DFT results

Calculations on tetragonal In2BiP (space group #122) with r2SCAN with spin-orbit coupling yield an E_inv (r2SCAN, negative for inverted bands) of -0.68 eV.